{"compound": "Hf3Ru4Sn", "space_group": "Pmmm, no. 47", "method": "r²SCAN", "average Bader charge of Hf [e]": 1.63, "average Bader charge of Ru [e]": -1.32, "average Bader charge of Sn [e]": 0.38}
{"compound": "BaCu2GeSe4", "space_group": "P3121, no. 152", "method": "r2SCAN+rVV10", "elastic tensor component C11 [GPa]": 88.1, "elastic tensor component C12 [GPa]": 33.3, "elastic tensor component C13 [GPa]": 36.7, "elastic tensor component C33 [GPa]": 93.2, "elastic tensor component C44 [GPa]": 27.2, "elastic tensor component C14 [GPa]": 0.5}